Task: estimate the optB88-vdW result for B4N3P [Cm] (+0.75% biaxial strain in the (001) plane).
Answer: m$_{e}$* 0.45 mₑ

Q: What does vdW-DF2 give for VAsO5 [P-1] (+2% biaxial strain in the (001) plane)?
A: The m$_{e}$* is 3.37 mₑ.